We ran PET-OMat-S (machine-learned potential) on Ag2HgSiSe3Te (Cm) (-1.5% biaxial strain in the (010) plane) and found that its strain energy is 2.543 meV per atom and its mean biaxial stress (tension positive) is -0.980 GPa.

When Sr2Co3O3S2 (Pbam) is calculated with DFT (r2SCAN) (remark: not the ground state), the near-Fermi-level density of states (DOS, window half-width ≈ 0.4 eV) is 0.379 states/eV per atom, the spin polarisation of the electronic states near the Fermi level is -32.29 % and the largest single-site spin moment (m<sub>max</sub>) is 2.323 μ_B.